Simulation summary

* (101) surface of α-cristobalite SiO₂ with 4.9 Q³ silanols per nm², reaction O-B(NMe2)2* + H2O → O-B(NMe2)(OH)* + HNMe2 (co-reactant's ligand exchange; following O-H* + B(NMe2)3 → O-B(NMe2)2* + HNMe2; the grafted B is bonded to one O of the surface), slab area 1.63 nm² per cell: transition-state theory on HSE06-D3(BJ)//r2SCAN+rVV10 (remark: r2SCAN+rVV10 missed its lab check on barriers; a lower path may exist) log10 of the rate constant of crossing the barrier in s⁻¹ (from the adsorbed state, 300 °C) 3.9, log10 of the rate constant of crossing the barrier in s⁻¹ (from the adsorbed state, 400 °C) 5.2